Hf2W3Al(01-12) [R-3m] by DFT (r2SCAN) -> WF 4.01 eV
ScRhB2 [Pnma], (101) surface by DFT (r2SCAN) -> WF 2.84 eV
Ir2Ga [P2/m], (100) surface by DFT (r2SCAN) -> WF 5.18 eV
Sr3PtBO2N(001) [P4/nmm] by r2SCAN+rVV10 -> WF 1.24 eV
Ti12Pt2C6N5(0001) [R-3m] by DFT (r2SCAN) -> WF 4.30 eV
CuTiS2(11-20) [R3m] by DFT (r2SCAN) -> WF 4.69 eV
Mo3P [I-42m], (110) surface by r2SCAN+rVV10 -> WF 4.17 eV
NiBe3(101) [I4/mmm], no spin by DFT (r2SCAN) -> WF 4.60 eV
tantalum diantimonide (TaSb2) [C2/m], (10-1) face by DFT (r2SCAN) -> WF 4.86 eV
V2SiC [P63/mmc], (10-12) surface by DFT (r2SCAN) -> WF 3.79 eV
BaMg2Pd(130) [Cmcm] by DFT (r2SCAN) -> WF 2.92 eV
BaHg(110) [Pm-3m] by DFT (r2SCAN) -> WF 2.49 eV
Cu3Au2(110) [I4/mmm] by r2SCAN+rVV10 -> WF 5.01 eV
Sc3Ni7B2(021) [Cmmm], no spin by DFT (r2SCAN) -> WF 3.85 eV
cubic nickel diphosphide(111), no spin by DFT (r2SCAN) -> WF 5.10 eV
Ni5As4Te2(0001) [P-3m1], no spin by DFT (r2SCAN) -> WF 4.57 eV